First-principles data

* wurtzite CdSe (P6₃mc) in which 2.78% of the Cd sites hold In, a dopant density of 4.9×10²⁰ cm⁻³, periodically repeated neutral impurities, r2SCAN+rVV10 lattice of the pure host: r²SCAN (remark: not checked against measurements) mean linear eigenstrain of the cell 0.174 %, Δc/c upon cell relaxation 0.255 %, relative linear expansion perpendicular to c expected on cell optimization 0.134 %, dopant lattice expansion coefficient β = (Δa/a)/N 3.57 Å³, calculated bandgap shift caused solely by the dopants' lattice strain -0.015 eV
* carbon-doped InSb (F-43m) with a dopant concentration of 9.0×10²⁰ atoms/cm³ (6.25% of the antimony replaced), periodically repeated neutral impurities, r2SCAN+rVV10 lattice of the pure host: r²SCAN (remark: not checked against measurements) mean linear eigenstrain of the cell -1.476 %, dopant lattice expansion coefficient β = (Δa/a)/N -16.37 Å³, calculated bandgap shift caused solely by the dopants' lattice strain 0.270 eV
* Ge (Fd-3m) with Cd on 3.12% of the Ge sites (1.4×10²¹ cm⁻³), periodic array of neutral dopants, at the undoped r2SCAN lattice: r²SCAN mean linear eigenstrain of the cell 0.427 %, dopant lattice expansion coefficient β = (Δa/a)/N 3.13 Å³
* Zn2SnO4 (P4122) containing 7.7×10²⁰ cm⁻³ substitutional Hf on Zn sites (3.12% site fraction), periodic array of neutral dopants, site beside 6 O, at the undoped r2SCAN lattice: r²SCAN (remark: not checked against measurements) mean linear eigenstrain of the cell 0.444 %, Δc/c upon cell relaxation 0.491 %, relative linear expansion perpendicular to c expected on cell optimization 0.421 %, dopant lattice expansion coefficient β = (Δa/a)/N 5.76 Å³, calculated bandgap shift caused solely by the dopants' lattice strain -0.057 eV
* Si3Ge (space group P-4m2) with 12.5% of the Ge atoms replaced by Tl (1.5×10²¹ cm⁻³), periodically doped ordered alloy, neutral impurities, r2SCAN cell parameters from before doping: r²SCAN (remark: not checked against measurements) mean linear eigenstrain of the cell 0.527 %, Δc/c upon cell relaxation 0.657 %, relative linear expansion perpendicular to c expected on cell optimization 0.462 %, dopant lattice expansion coefficient β = (Δa/a)/N 3.50 Å³, calculated bandgap shift caused solely by the dopants' lattice strain 0.025 eV
* diamond (Fd-3m) with 1.56% of the C atoms replaced by Bi (2.8×10²¹ cm⁻³), periodic dopants in the neutral charge state, lattice vectors of the r2SCAN-relaxed undoped host: r²SCAN mean linear eigenstrain of the cell 1.949 %, dopant lattice expansion coefficient β = (Δa/a)/N 7.03 Å³
* MgZnO2 in space group Pmc2₁ doped to 1.3×10²¹ cm⁻³ with Hf on the Zn sublattice (6.25% of sites), periodically doped ordered alloy, neutral impurities, r2SCAN cell parameters from before doping: r²SCAN (remark: not checked against measurements) mean linear eigenstrain of the cell 0.657 %, relative change in the a lattice constant if the cell were allowed to relax 0.125 %, relative change in the b lattice constant if the cell were allowed to relax 0.139 %, Δc/c upon cell relaxation 1.706 %, dopant lattice expansion coefficient β = (Δa/a)/N 4.96 Å³, calculated bandgap shift caused solely by the dopants' lattice strain -0.083 eV
* Be-doped Si (Fd-3m, 3.9×10²⁰ cm⁻³, 0.781 at.% substitutional Be), periodic dopants in the neutral charge state, lattice vectors of the r2SCAN-relaxed undoped host: r²SCAN mean linear eigenstrain of the cell -0.089 %, dopant lattice expansion coefficient β = (Δa/a)/N -2.30 Å³
* F-43m phase of ZnTe with N-for-Te substitution at 6.25% of the Te positions (doping level 1.1×10²¹ cm⁻³), periodically repeated neutral impurities, r2SCAN+rVV10 lattice of the pure host: r²SCAN (remark: not checked against measurements) mean linear eigenstrain of the cell -1.655 %, dopant lattice expansion coefficient β = (Δa/a)/N -14.89 Å³, calculated bandgap shift caused solely by the dopants' lattice strain 0.254 eV
* diamond (Fd-3m) with 1.56% of the C atoms replaced by As (2.8×10²¹ cm⁻³), periodic dopants in the neutral charge state, lattice vectors of the r2SCAN-relaxed undoped host: r²SCAN mean linear eigenstrain of the cell 1.121 %, dopant lattice expansion coefficient β = (Δa/a)/N 4.04 Å³
* ZnS in the cubic F-43m structure with 3.12% of the S atoms replaced by I (8.0×10²⁰ cm⁻³), periodic dopants in the neutral charge state, lattice vectors of the r2SCAN-relaxed undoped host: r²SCAN (remark: not checked against measurements; rough, as the carriers share unlike valleys) mean linear eigenstrain of the cell 0.708 %, dopant lattice expansion coefficient β = (Δa/a)/N 8.87 Å³, calculated bandgap shift caused solely by the dopants' lattice strain -0.098 eV
* P3̅m1 HfS2 with Cl at 1.7×10²¹ cm⁻³ on 5.56% of S sites, undoped r2SCAN+rVV10 cell shape and volume, layered bulk with periodically placed neutral dopants: r2SCAN+rVV10 (remark: not checked against measurements) mean linear eigenstrain of the cell -0.054 %, Δc/c upon cell relaxation 0.431 %, relative linear expansion perpendicular to c expected on cell optimization -0.296 %, dopant lattice expansion coefficient β = (Δa/a)/N -0.32 Å³, calculated bandgap shift caused solely by the dopants' lattice strain -0.001 eV